Simulation summary

1. HfZrO4 (space group Pc), F on O's site next to W on Hf's site, polar orthorhombic phase, Hf and Zr in alternate (001) planes, charge 0, spin 3/2, on the O site with 2 Hf and 1 Zr at a mean 2.11 Å, about C1 symmetry, nucleus: Hf with 7 O at 2.04 to 2.23 Å, 3.33 Å from the atom with the most spin: HSE06 net spin on the atom (in its Voronoi cell) 0.007 electrons, net d spin on the atom (in its PAW sphere) 0.006 electrons
2. the reaction Si2Cl6* → SiCl2SiCl3* + Cl* on Co/Si-terminated CoSi(100) precovered with 3.4 PF3 per nm², 1.17 nm² cell: RPBE//rev-vdW-DF2 (remark: the reactant is unbound in this method, so this means little) activation barrier from the adsorbed reactant 0.16 eV
3. amorphous indium gallium zinc oxide with an atomic ratio of In:Ga:Zn = 3:2:1, O atom (bonded to 2 Ga and 1 Zn; to 1 In, 2 Ga and 1 Zn without the defect; 2.57 Å from the defect) at interstitial H (charge -1; as a hydroxyl; nearest metals Zn at 2.4 Å, Ga at 2.4 Å, Ga at 2.5 Å, Ga at 2.7 Å and In at 2.9 Å): HSE06 on r2SCAN geometries (remark: such values missed their lab check; a learned potential made the glass; metals trap two of the electrons, and in HSE06 such forms are almost never as stable as charge +1; includes a lasting rearrangement of the glass) quadrupole coupling C_Q of ¹⁷O 4.33 MHz
4. Ni2Si (space group Pnma), dissolved Mo, rich limits set by the pure elements or spontaneous vacancies, ignoring other compounds: PBEsol on r2SCAN geometries (remark: the same calculation in r2SCAN missed its lab check) equilibrium activation energy of diffusion by Ni vacancies, from its most stable site (Ni-rich) 2.92 eV, equilibrium activation energy of diffusion by Ni vacancies, from its most stable site (Si-rich) 1.98 eV
5. Mo growth on Mo(111) by thermal ALD, half-cycle A: MoF6, half-cycle B: SiH4, doses: 10 Pa for 2 s then 100 Pa for 10 s, with 5 s purges: a mean-field microkinetic model on rev-vdW-DF2 (worse than guessing on published processes) (remark: this model missed its lab check; some by-products' volatility is assumed; whether it grows is reversed if a metal atom can join or leave the film with one halogen; saturation is unsure, as dense layers rebuild the surface; by-products leave only because the model's crowding weakens their binding; self-limited growth) net Mo growth per cycle (300 °C) 1.1 atoms/nm², net Mo growth per cycle (400 °C) 3.2 atoms/nm²
6. zinc-blende SiGe (space group F-43m), P on Ge's site next to Sb on Si's site, an ordered alloy, charge +1, spin 1/2, about C3v symmetry, nucleus: Sb with 3 Ge at 2.61 Å and 1 P at 2.76 Å, part of the defect, 2.76 Å from the atom with the most spin: r2SCAN on HSE06 geometries (remark: the isotropic part lacks core polarization; in a test radical the isotropic part was over 25% off the all-electron value) isotropic ¹²¹Sb hyperfine coupling a 3031 MHz, axial ¹²¹Sb hyperfine coupling b (A∥ = a + 2b) 118 MHz
7. amorphous InGaZnO4 with 6.9 OH per nm², O atom (in C4H11O3Si; bonded to C and Si; accepting an H bond from O) of the adsorbed product of the step O-Si(OEt)3* + H2O → O-Si(OH)(OEt)2* + EtOH (earlier: Si(OEt)4 binds at O-H and loses OEt as EtOH), coverage 0.86 per nm²: r2SCAN ΔSCF on r2SCAN+rVV10 geometries (remark: its lab check passed, but had no case like this; one small patch, and a learned potential made the glass; the surface is metastable, as it has a lower form; the product may have lower forms) core-level O 1s binding energy (from the vacuum level of the adsorbate-free surface, calibrated to one measured line) 536.75 eV, core-level O 1s binding-energy shift (relative to the substrate's own line) 2.21 eV, initial-state part of the O 1s shift (relative to the substrate's own line) 0.41 eV, final-state (screening) part of the O 1s shift (relative to the substrate's own line) 1.80 eV
8. Si–Si scission by aqueous HF/H3O⁺ in SiH(OH)2-SiH3 (Si cluster model), 3 further explicit waters, etchant at 1 mol/L, its parts already together, associative path: PBE0-D3(BJ)/SMD//B3LYP-D4 (remark: this method missed its lab check; in ωB97M-V/SMD it lies below a neighboring minimum, so is no barrier from that side) Gibbs energy of the third transition state relative to the separated reactants (3 H transfers, 25 °C) 68.8 kJ/mol
9. C (space group Fd-3m), Si on C's site next to interstitial C, in its lowest form at each charge: r²SCAN transition level above valence band (0/-2) 3.33 eV, pressure coefficient of the transition level's height above the valence band (0/-2) 0 meV/GPa, pressure coefficient of the transition level's depth below the conduction band (0/-2) 5 meV/GPa
10. α-cristobalite SiO2(101) surface with 4.9 single silanol groups per nm², band of the Si-O stretch of OH bonded to Si (mixed with the bend of OH bonded to Si; the lower in wavenumber of 2 such; one mode per cell) at the reacting site after the step O-HfCl2(OH)* + H2O → O-HfCl(OH)2* + HCl (earlier: HfCl4 binds at O-H and loses Cl as HCl, then H2O replaces the grafted group's Cl with OH, releasing HCl), 1.6 nm² cell: r2SCAN+rVV10 (remark: not checked against measurements; the product may have lower forms) infrared intensity (per cell, field normal to the surface) 54 km/mol
11. added Rh atom in a-SrTiO3, charge +1, Fermi level at mid-gap, mean over cells' lowest sites: r²SCAN (remark: not checked against measurements; a learned potential made the glass) solution energy (against bulk Rh) 1.31 eV, solution energy (against a free Rh atom) -4.10 eV
12. 4H-SiC, C_{Si}-Mg_{Si} pair, 4H polytype, charge +1, spin 3/2, on the hexagonal site of Si and the quasi-cubic site of Si, about Cs symmetry, nucleus: Mg with 4 C at 2.13 to 2.24 Å, part of the defect, 3.02 Å from the atom with the most spin: DD-PBE0 on HSE06 geometries (remark: the sign means little, as η is near 1) quadrupole coupling eQVzz/h of ²⁵Mg 7.10 MHz
13. pristine monoclinic ZrO2(-111), C atom (bonded to 2 H, N and C; one of 3 alike) of intact adsorbed Zr(NEtMe)4, coverage 0.75 per nm²: r2SCAN+rVV10 shortest bond length C-H 1.09 Å, longest bond length C-H 1.11 Å, bond length C-N 1.47 Å, bond length C-C 1.52 Å, height above the adsorbate-free surface's top heavy atom 2.0 Å
14. ferroelectric o-phase (Pca21) Hf0.5Zr0.5O2 (001) layer between two grounded Mo (110) contacts, 8 cation planes thick, ordered alloy, bcc Mo strained to fit the film, abrupt single-domain model, polarization counted from cubic fluorite, with Mg in place of all the outermost cations and 1 O removed for each outermost cation at its top interface, polarized toward the top interface: PBEsol on r2SCAN+rVV10 geometries (remark: the same calculation in HSE06 missed its lab check; the film became distorted at an interface) electron barrier (interface that the polarization points away from) 1.45 eV, electron barrier (interface that the polarization points toward) 2.09 eV, hole barrier (interface that the polarization points away from) 2.60 eV, hole barrier (interface that the polarization points toward) 1.95 eV
15. aqueous cleavage of the Ti-N bond of Ti(OOH)(OH)2-NHTi(OH)3 (a cluster model of titanium nitride in peroxide) by HF with H3O⁺, 3 further explicit waters, etchant at 1 mol/L, its parts already together, a path on which the metal first binds the new group: PBE0-D3(BJ)/SMD//B3LYP-D4 (remark: this method missed its lab check; includes the metal's uptake of water; the metal may hold too few waters; forms with a further bridge, which can be much lower, were left out) Gibbs energy of the reactant complex relative to the separated reactants (25 °C) -36.3 kJ/mol, Gibbs energy of the first transition state relative to the separated reactants (Ti-F forms, 25 °C) -4.8 kJ/mol, Gibbs energy of the intermediate relative to the separated reactants (with the bond whole and a new group other than water on the metal, 25 °C) -59.3 kJ/mol, Gibbs energy of the second transition state relative to the separated reactants (Ti-N breaks, 25 °C) -35.9 kJ/mol, Gibbs energy of the product complex relative to the separated reactants (25 °C) -136.5 kJ/mol
16. In2O3 in the amorphous phase, O atom (bonded to 4 In; 3.17 Å from the defect) at interstitial H (charge -1; as H on metal; nearest metals In at 1.9 Å, In at 2.7 Å, In at 2.9 Å, In at 3.1 Å and In at 3.2 Å): r²SCAN (remark: not checked against measurements; a learned potential made the glass; usually not the lowest form at this charge; without the cell's charged background, about 0.2 eV higher per unit of positive charge; with the core hole its sign may differ) initial-state O 1s binding-energy shift (relative to its element's mean in the defect-free film) -0.08 eV, initial-state O 1s binding-energy shift (relative to the same atom without the defect) 0.04 eV
17. non-crystalline Ga-Zn oxide of metal composition Ga:Zn = 2:1, O atom (bonded to 3 Ga; 2.88 Å from the defect) at an O vacancy holding one H (charge +1; as H on metal; the missing O was bonded to 2 Ga and 1 Zn; nearest metals Ga at 2.1 Å, Zn at 2.4 Å, Ga at 2.5 Å, Ga at 2.6 Å and Zn at 3.2 Å): r²SCAN (remark: not checked against measurements; a learned potential made the glass; without the cell's charged background, about 0.2 eV higher per unit of positive charge; with the core hole its sign may differ) initial-state O 1s binding-energy shift (relative to its element's mean in the defect-free film) 0.59 eV, initial-state O 1s binding-energy shift (relative to the same atom without the defect) 0.02 eV
18. GaN (space group P63mc), cleavage through a sheet of interstitial Li in the (10-10) plane, wurtzite structure, 1.51 Li per nm² or 1 per 4 primitive cells of the plane, neutral cell, cut between atomic planes 1.84 Å apart, with Ga and N outermost on both sides: r²SCAN (remark: not checked against measurements) change in the rigid work of separation per Li atom (from the pure crystal's) -2.50 eV, peak traction (in rigid separation) 33.5 GPa, relative change in the peak traction (from the pure crystal's) -10.3 %
19. rhombohedral BaTiO3 (space group R3m), As on O's site: DD-RSH-CAM distance from the As atom to its nearest neighbour, O (charge +7) 1.68 Å, displacement of the As atom from the lattice site (charge +7) 1.13 Å
20. cubic Y2O3 (space group Ia-3), As on Y's site, on the 8a site with 6 O neighbours at a mean 2.28 Å: HSE06 (remark: this charge state isn't settled) distance from the As atom to its nearest neighbour, O (charge -4) 2.16 Å, displacement of the As atom from the lattice site (charge -4) 1.27 Å
21. amorphous indium gallium zinc oxide with an atomic ratio of In:Ga:Zn = 1:1:2, O atom (bonded to 1 In and 3 Zn at 2.01 to 2.13 Å), defect-free, quenched sample 7: LAK on r2SCAN geometries (remark: such values missed their lab check; a learned potential made the glass) quadrupole coupling C_Q of ¹⁷O -1.78 MHz
22. InAlP2 (space group P-4m2), B on P's site: r2SCAN with HSE06 band edges zero phonon line (electron capture at charge -1) 1.15 eV, relaxation energy (electron capture at charge -1) 0.25 eV, mean phonon energy (electron capture at charge -1) 37 meV, lower bound on the Huang Rhys factor (electron capture at charge -1) 6.6, classical barrier to nonradiative capture (electron capture at charge -1) 0.84 eV, emission width at 300 K (electron capture at charge -1) 0.29 eV
23. gas-phase ligand exchange Cu(iPr-amd) + SiH2Cl2 → CuH + SiHCl2N(C(CH3)(NCH(CH3)2))(CH(CH3)2), iPr-amd: N,N'-diisopropylacetamidinate: ωB97M-V//ωB97X-D3(BJ) Eckart tunneling factor at the highest transition state (100 °C) 1, Eckart tunneling factor at the highest transition state (200 °C) 1, Eckart tunneling factor at the highest transition state (300 °C) 1, Eckart tunneling factor at the highest transition state (400 °C) 1
24. amorphous In-Ga-Zn oxide (In:Ga:Zn = 3:1:2), O atom (bonded to 1 In and 2 Ga; 3.21 Å from the defect) at interstitial H (charge +1; as a hydroxyl; nearest metals Zn at 2.3 Å, Zn at 2.5 Å, Zn at 2.8 Å, Ga at 3.1 Å and Zn at 3.1 Å): r²SCAN (remark: such values missed their lab check; a learned potential made the glass) quadrupole coupling C_Q of ¹⁷O 5.74 MHz, field-gradient asymmetry η 0.28